Zr₄O₅N₂ [Aea2, orthorhombic]; DFT (r2SCAN); density ρ 5.91 g/cc; formation energy with respect to competing phases 69 meV atom⁻¹; cohesion energy 7.30 eV atom⁻¹
Sb2O2ClF [P-1]; r²SCAN+rVV10; density ρ 4.85 g/cc; formation energy with respect to competing phases 24 meV atom⁻¹; cohesion energy 3.87 eV atom⁻¹